First-principles data

With RPBE on rescaled r2SCAN geometries, we obtain for Cl trapped at a vacancy in Ti in P63/mmc (vacancies in equilibrium, under 1 bar of Cl2, if no compound forms) (remark: not checked against measurements) a log10 of the equilibrium concentration of dissolved Cl in atoms per host atom at 100 °C of -16.7, a log10 of the equilibrium concentration of dissolved Cl in atoms per host atom at 400 °C of -10.9 and a log10 of the equilibrium concentration of dissolved Cl in atoms per host atom at 800 °C of -8.2. Calculations on interstitial Cl in Nb in Im-3m (under 1 bar each of HCl and H2, if no compound forms) with RPBE on rescaled r2SCAN geometries (remark: not checked against measurements) yield a log10 of the equilibrium concentration of dissolved Cl in atoms per host atom at 100 °C of -36.5, a log10 of the equilibrium concentration of dissolved Cl in atoms per host atom at 400 °C of -22.4 and a log10 of the equilibrium concentration of dissolved Cl in atoms per host atom at 800 °C of -15.8. With r2SCAN+rVV10 on rescaled r2SCAN geometries, we obtain for Cl_i in trigonal niobium subnitride (Nb2N) in P-31m, trigonal (Cl on the N site with the host atom pushed off it, p(HCl) = p(H2) = 1 bar, assuming no compound formation) (remark: not checked against measurements; the lowest interstitial has a host atom off its site, which may take a high barrier to reach; in the undisturbed crystal it would dissolve less, bind to vacancies more strongly and perhaps move faster) a log10 of the equilibrium concentration of dissolved Cl in atoms per host atom at 100 °C of -66.0, a log10 of the equilibrium concentration of dissolved Cl in atoms per host atom at 400 °C of -38.9 and a log10 of the equilibrium concentration of dissolved Cl in atoms per host atom at 800 °C of -26.3. With PBEsol on rescaled r2SCAN geometries, we obtain for interstitial Cl in HfC in Fm-3m (Cl takes a site of C and pushes that atom out, under 1 bar each of HCl and H2, if no compound forms) (remark: not checked against measurements) a log10 of the equilibrium concentration of dissolved Cl in atoms per host atom at 100 °C of -74.3, a log10 of the equilibrium concentration of dissolved Cl in atoms per host atom at 400 °C of -43.1 and a log10 of the equilibrium concentration of dissolved Cl in atoms per host atom at 800 °C of -28.5. With r2SCAN, we obtain for interstitial Cl in WC in P-6m2 (Cl takes a site of C and pushes that atom out, under 1 bar of Cl2, if no compound forms) (remark: not checked against measurements; the small cell strains the interstitial, raising its energy) a log10 of the equilibrium concentration of dissolved Cl in atoms per host atom at 100 °C of -120.9, a log10 of the equilibrium concentration of dissolved Cl in atoms per host atom at 400 °C of -69.1 and a log10 of the equilibrium concentration of dissolved Cl in atoms per host atom at 800 °C of -45.0. With r2SCAN+rVV10 on rescaled r2SCAN geometries, we obtain for interstitial Cl in Mo3Si in Pm-3n (under 1 bar each of HCl and H2, if no compound forms) (remark: not checked against measurements) a log10 of the equilibrium concentration of dissolved Cl in atoms per host atom at 100 °C of -119.9, a log10 of the equilibrium concentration of dissolved Cl in atoms per host atom at 400 °C of -68.7 and a log10 of the equilibrium concentration of dissolved Cl in atoms per host atom at 800 °C of -44.8. With r2SCAN+rVV10 on rescaled r2SCAN geometries, we obtain for interstitial Cl in RhSi in Pnma (Cl takes a site of Si and pushes that atom out, under 1 bar each of HCl and H2, if no compound forms) (remark: not checked against measurements) a log10 of the equilibrium concentration of dissolved Cl in atoms per host atom at 100 °C of -84.3, a log10 of the equilibrium concentration of dissolved Cl in atoms per host atom at 400 °C of -49.0 and a log10 of the equilibrium concentration of dissolved Cl in atoms per host atom at 800 °C of -32.5.